Formula  Case  Functional  Remark  XPS chemical shift ΔEb of the O 1s level relative to its mean in the defect-free film [eV]
reduced-density amorphous InGaZnO4 (ρ = 5.53 g cm⁻³)  O atom (neighbours Ga at 1.85 Å (which has 4 O), Ga at 1.87 Å (4 O), Zn at 1.96 Å (4 O)), defect-free, quenched sample 4  HSE06 ΔSCF on r2SCAN geometries  not checked against measurements; a learned potential made the glass  0.65